Calculated properties

Compound & Space group & Method & Remark & Result \\
\hline
Pd3Ti2Zn6Zr & Imm2 & N12 & - & mean density of states in a window of roughly ±0.4 eV centred on E_F 0.496 states/eV per atom; formation energy referenced to the F-43m phases of TiPdZn2 and ZrPdZn2 0.841 meV atom⁻¹ \\
NbNiRuW & P-1 & DFT-r2SCAN & - & mean density of states in a window of roughly ±0.4 eV centred on E_F 0.715 states/eV per atom; maximum phonon frequency at Γ (simulation cell) 255.9 1/cm \\
PbSe6Sn2Ta3 & P-62m & r2SCAN+SOC & - & mean density of states in a window of roughly ±0.4 eV centred on E_F 0.407 states/eV per atom; formation energy referenced to the P-6m2 phases of TaSnSe2 and TaPbSe2 4.481 meV atom⁻¹ \\
C6NbTa4Ti & P3m1 & DFT-PBEsol & - & mean density of states in a window of roughly ±0.4 eV centred on E_F 0.314 states/eV per atom; G_VRH 224.6 GPa; aggregate Young's modulus Y (VRH) 547.7 GPa; C11 613.6 GPa; C12 164.9 GPa; C13 200.4 GPa \\
HfZr5N6 & P4/mmm & DFT-PBEsol & - & mean density of states in a window of roughly ±0.4 eV centred on E_F 0.316 states/eV per atom; G_VRH 164.6 GPa; aggregate Young's modulus Y (VRH) 410.9 GPa; C11 476.6 GPa; C12 240.1 GPa; C13 106.4 GPa \\
Al8PdTi2 & P4/mmm & DFT-PBEsol & - & mean density of states in a window of roughly ±0.4 eV centred on E_F 0.497 states/eV per atom; G_VRH 57.43 GPa; aggregate Young's modulus Y (VRH) 147.4 GPa; C11 187.4 GPa; C12 58.38 GPa; C13 90.70 GPa \\
FeNi5Ga2 & I4/mmm & DFT-PBEsol & - & mean density of states in a window of roughly ±0.4 eV centred on E_F 0.884 states/eV per atom; near-E_F spin polarization -53.25 %; G_VRH 77.64 GPa; aggregate Young's modulus Y (VRH) 206.3 GPa; maximum phonon frequency at Γ (simulation cell) 297.6 1/cm; largest single-site spin moment (m_max) 2.505 μB \\
Mn5Hg2S6Se & Imm2 & DFT-PBEsol & not the ground state & mean density of states in a window of roughly ±0.4 eV centred on E_F 0.351 states/eV per atom; near-E_F spin polarization -27.41 %; largest single-site spin moment (m_max) 4.229 μB \\